Within transition-state theory on HSE06-D3(BJ)//r2SCAN+rVV10, the reaction O-Sn(NMe2)3* + H2 → O-SnH(NMe2)2* + HNMe2 (co-reactant's ligand exchange; following O-H* + Sn(NMe2)4 → O-Sn(NMe2)3* + HNMe2; the grafted Sn is bonded to one O of the surface) on SiO2(101) (α-cristobalite, 4.9 single silanols/nm²) (periodic cell with a 1.63 nm² cross section) (remark: r2SCAN+rVV10 missed its lab check on barriers) is found to have a log10 of the gas-surface reaction rate per available site (s⁻¹) at a reactant partial pressure of 1 Torr and 100 °C of -6.4, a log10 of the gas-surface reaction rate per available site (s⁻¹) at a reactant partial pressure of 1 Torr and 200 °C of -4.2, a log10 of the gas-surface reaction rate per available site (s⁻¹) at a reactant partial pressure of 1 Torr and 300 °C of -2.8 and a log10 of the gas-surface reaction rate per available site (s⁻¹) at a reactant partial pressure of 1 Torr and 400 °C of -1.9.
Within HSE06 on r2SCAN geometries, a Zn atom (bonded to 4 O at 1.90 to 2.01 Å) in amorphous In-Ga-Zn oxide (In:Ga:Zn = 1:3:6) (defect-free, quenched sample 6) (remark: such values missed their lab check; a learned potential made the glass) is found to have a ⁶⁷Zn quadrupolar coupling constant C_Q of 19.8 MHz.
The band of the O-H stretch of OH bonded to Hf and Si (2 modes per cell) at the reacting site after the step O-H* + HfCl4 → O-HfCl3* + HCl on Si(111) with a full monolayer of OH groups in on-top sites (lateral cell size 1.2 nm²) was studied in DFT (PBEsol) (remark: not checked against measurements; an idealized termination; the product may have lower forms; rough, from few k-points), where its total in-plane IR intensity per cell (both components added) equals 110 km/mol.
the gas-phase dissociative electron attachment e⁻ + AlMe2(NC4H8) → AlMe(NC4H8)⁻ + CH3 (ligand: pyrrolidino) was studied in ωB97M-V//ωB97X-D3(BJ) (remark: not checked against measurements), where its 0 K thermochemical threshold energy equals 2.60 eV.
the C interstitial near the Al2O3/4H-SiC(0001) interface (1.0 Å into the amorphous Al2O3 from interface 1, the Si face, (0001), of 4H-SiC against Al2O3, bonded to 1 O + 1 Si at charge +2, bonded to 1 Al + 1 H + 1 O + 1 Si at charge -2) was studied in TASK (remark: one site in one model; includes a wider rearrangement of the stack; the defect moves or rebonds away from this site; the same calculation in HSE06 missed its lab check), where its spacing of the (q/q−1) and (q+1/q) charge transition levels, U_eff = ε(q/q−1) − ε(q+1/q), at q = 0 equals 0.33 eV.
Within HSE06 on r2SCAN geometries, an H atom (neighbours In at 1.89 Å (which has 4 O), In at 1.90 Å (4 O); nearest O at 2.74 and 2.79 Å) at an O vacancy holding one H (charge -1; as H on metal; the missing O was bonded to 3 In; nearest metals In at 1.8 Å, In at 2.3 Å, In at 2.5 Å, Zn at 2.9 Å and Ga at 3.0 Å) in amorphous In-Ga-Zn oxide (In:Ga:Zn = 2:3:1) (remark: such values missed their lab check, which had only other elements; a learned potential made the glass; metals trap two of the electrons, and in HSE06 such forms are almost never as stable as charge +1) is found to have a C_Q(²H) of 0.054 MHz and a quadrupolar asymmetry of 0.44.
the reaction hfac* + N2H4* → Hhfac* + NH2NH* on Rh(100) (Hhfac: hexafluoroacetylacetone (enol), hfac: hexafluoroacetylacetonate) was studied in harmonic transition-state theory on r2SCAN+rVV10//rev-vdW-DF2 (remark: the same calculation in rev-vdW-DF2 missed its lab check on barriers), where its log10 of the reverse reaction rate per site in s⁻¹ at unit coverages and 300 °C equals 9.1.
Al(CH3CH(CH2)CH3)2(Me-amd) adsorbed on Al-terminated Ni2Al3(10-11) (Me-amd: N,N'-dimethylacetamidinate) was studied in detailed balance with unit sticking on r2SCAN+rVV10//rev-vdW-DF2 (remark: the same calculation in rev-vdW-DF2 missed its lab check on binding energies), where its desorption rate constant at 200 °C, log10(k/s⁻¹) equals -4.1, its desorption rate constant at 300 °C, log10(k/s⁻¹) equals 0.4 and its desorption rate constant at 400 °C, log10(k/s⁻¹) equals 3.6.